Within DFT (LDA), tetragonal ScLi (space group No. 123) (remark: doubtful: it includes the strain energy of another functional's geometry) is found to have a total energy minus that of the P4/nmm configuration in which 17% of pairs are unlike of 69.64 meV atom⁻¹.

Within HSE06@PBE, PbZrO3 (space group Amm2) is found to have a calculated band gap E_g of 3.67 eV.

Within PW91, trigonal Cd₂BaSb₂ (space group No. 164) (remark: doubtful) is found to have a DOS near E_F (about ±0.2 eV) of 0.046 states/eV per atom.

monoclinic NiPdCo₂Ge₄ (space group No. 6) (+1% uniaxial strain parallel to [010]) was studied in PET-OMat-S (machine-learned potential), where its total energy per atom referenced to zero strain equals 0.219 meV atom⁻¹ and its uniaxial stress (tension positive) equals 0.483 GPa.